First-principles data

non-crystalline In-Ga oxide of metal composition In:Ga = 2:1, In atom (bonded to 6 O at 2.10 to 2.30 Å), defect-free, quenched sample 5 by HSE06 on r2SCAN geometries (remark: such values missed their lab check, which had only other elements; a learned potential made the glass) → ¹¹⁵In nuclear quadrupole coupling constant (C_Q) -154 MHz
hydroxylated monoclinic ZrO2(-111), with 4.5 bridging OH per nm², reaction O-H* + (O)2Zr(NEtMe)2* → (O)3Zr(NEtMe)* + HNEtMe (later ligand exchange; following O-H* + Zr(NEtMe)4 → O-Zr(NEtMe)3* + HNEtMe and then O-H* + O-Zr(NEtMe)3* → (O)2Zr(NEtMe)2* + HNEtMe; the grafted Zr is bonded to four O of the surface), 1.33 nm² cell by RPBE//r2SCAN+rVV10 (remark: r2SCAN+rVV10 missed its lab check on barriers; may be largely strain) → E_act, referenced to an intermediate 0.74 eV, ΔE‡_rev (adsorbed products → TS) 0.57 eV
wurtzite aluminum nitride in P6₃mc, lithium atom occupying an aluminum lattice site adjacent to a lithium atom occupying an aluminum lattice site, charge -1, spin 1/2, about C1 symmetry, nucleus: N with 1 N at 1.40 Å, 2 Al at 1.93 to 1.94 Å and 1 Li at 2.03 Å, 1.4 Å from the atom with the most spin by DD-PBE0 on HSE06 geometries (remark: the ground state is unsure; the sign means little, as η is near 1) → CQ(¹⁴N) -4.17 MHz
cubic indium(III) oxide, iridium atom occupying an indium lattice site, charge +2, spin 1, on the In site with 6 O at a mean 2.18 Å, about Ci symmetry, nucleus: In with 6 O at 2.10 to 2.41 Å, 3.39 Å from the atom with the most spin, mean of 2 alike by hybrid DFT (HSE06) (remark: the isotropic part lacks core polarization) → ¹¹⁵In HFC tensor principal value closest to zero 31.8 MHz, intermediate-magnitude principal value of the ¹¹⁵In hyperfine tensor 33.4 MHz, ¹¹⁵In hyperfine A-tensor eigenvalue with the largest absolute value 44.8 MHz
diamond (carbon), arsenic substitutional adjacent to a native carbon interstitial, charge -1, Cs symmetry, local vibrational mode: the 4th highest of 5 found about its light atoms, mostly of atoms other than the defect's C by DFT (r2SCAN) (remark: the defect has a further local mode, which wasn't calculated) → squared amplitude of the mode's normalized mass-weighted eigenvector on one C atom 1.38 Å from the defect's C 0.28, fraction of the mode's kinetic energy on a nearby C atom (largest contribution among 4 such atoms) 0.21, squared amplitude of the mode's normalized mass-weighted eigenvector on one C atom 1.33 Å from the defect's C 0.12, fraction of the mode's kinetic energy on a nearby C atom (2nd largest contribution among 4 such atoms) 0.10, fraction of the mode's kinetic energy on a nearby C atom (3rd largest contribution among 4 such atoms) 0.08, fraction of the mode's kinetic energy on a nearby C atom (4th largest contribution among 4 such atoms) 0.04
lone Co adatom on two epitaxial Ag monolayers strained to the in-plane lattice of the underlying Ru(0001) by r2SCAN+rVV10 (remark: this method missed its lab check on metal adatoms; a lower site may have been missed; the adatom is metastable, as it's lower once it enters or rearranges the surface; the adatom is partly embedded, or the surface buckles under it; the added element's arrangement is assumed) → E_ads (vs. isolated atom, negative = bound) -2.717 eV
hydroxyl-covered monoclinic HfO₂(1̄11) with OH densities of 2.3 nm⁻² (terminal) and 2.3 nm⁻² (bridging), C atom (bonded to H and 2 C; one of 5 alike) of intact adsorbed SiPh(OMe)3, coverage 0.76 per nm² by PBEsol ΔSCF on r2SCAN+rVV10 geometries (remark: not checked against measurements) → core-level C 1s binding-energy shift (relative to C bonded to H and 2 C in gaseous SiPh(OMe)3, a mean over 5 such atoms) -0.79 eV
gas-phase ligand-exchange reaction SiH₂ClCH₃ + AlH₃ → SiH₃Cl + AlH₂(CH₃) by transition-state theory with Eckart tunneling on CCSD(T)//ωB97X-D3(BJ) (remark: not checked against measurements) → log₁₀[k∞(100 °C)/(cm³ molec⁻¹ s⁻¹)] -26.1, log₁₀[k∞(200 °C)/(cm³ molec⁻¹ s⁻¹)] -23.5, log₁₀[k∞(300 °C)/(cm³ molec⁻¹ s⁻¹)] -21.8, log₁₀[k∞(400 °C)/(cm³ molec⁻¹ s⁻¹)] -20.6
transition state of the gas-phase abstraction Rh(EtCp)(CO)2 + NH2 → Rh(cyclo[C(CHCH3)CHCHCHCH])(CO)2 + NH3, doublet path by ωB97X-D3(BJ) → d(C–H) of the breaking bond 1.26 Å, Mayer bond order of the breaking C–H bond 0.59, forming N–H bond length 1.35 Å, forming-bond N-H Mayer BO 0.47
amorphous Ga-Zn oxide (Ga:Zn = 2:1), O atom (bonded to 2 Ga and 1 Zn; to 2 Ga without the defect; 3.54 Å from the defect) at interstitial H (charge -1; as H on metal; nearest metals Ga at 1.6 Å, Zn at 2.1 Å, Ga at 2.3 Å, Ga at 2.9 Å and Ga at 3.1 Å) by HSE06 on r2SCAN geometries (remark: such values missed their lab check; a learned potential made the glass; usually not the lowest form at this charge; includes a lasting rearrangement of the glass) → ¹⁷O quadrupole coupling C_Q (eQV_zz/h) 3.62 MHz
tetragonal hafnium silicate in I4₁/amd, antimony atom occupying a hafnium lattice site, charge 0, spin 1/2, about D2d symmetry, nucleus: O with 1 Si at 1.62 Å, 1 Hf at 2.11 Å and 1 Sb at 2.31 Å, 2.31 Å from the atom with the most spin, mean of 4 alike by DD-PBE0 on HSE06 geometries (remark: this charge is never the stable one) → isotropic part of the ¹⁷O hyperfine tensor -22.3 MHz, axial component of the ¹⁷O hyperfine tensor, (A∥ − A_iso)/2 -9.07 MHz, nuclear quadrupole coupling constant of ¹⁷O 3.28 MHz, integrated spin magnetization in the atom's Voronoi volume 0.054 electrons
θ-Al2O3 in C2/m, Hf on Al's site next to a vacancy of Al, charge -1, spin 1/2, on the Al site with 4 O at a mean 1.77 Å and the Al site with 6 O at a mean 1.93 Å, about Cs symmetry, nucleus: O with 2 Al at 1.89 to 1.90 Å, with the most spin by hybrid DFT (HSE06) → isotropic part of the ¹⁷O hyperfine tensor -47.9 MHz, axial component of the ¹⁷O hyperfine tensor, (A∥ − A_iso)/2 -133 MHz, nuclear quadrupole coupling constant of ¹⁷O -15.5 MHz, quadrupolar asymmetry parameter ηQ 0.24, integrated spin magnetization in the atom's Voronoi volume 0.902 electrons, PAW-sphere s spin population of the atom 0.013 electrons